PBEsol ΔSCF on r²SCAN+rVV10 geometries gives a Co atom (in C5H5Co; bonded to 5 C, and to 3 Co of the surface) of the adsorbed product of the step Co(C5H5)(CO)* → Co(C5H5)* + CO* (earlier: CoCp(CO)2 dissociates at its bond to CO) on clean Co(0001) (coverage 1.19 per nm²) (remark: not checked against measurements; the product may have lower forms; about the mean of a spin-split line; less sure for a transition metal in a compound) a core-level Co 2p3/2 binding-energy shift (relative to Co bonded to 7 C in gaseous CoCp(CO)2, after adding the adsorbate-free surface's work function) of -3.05 eV.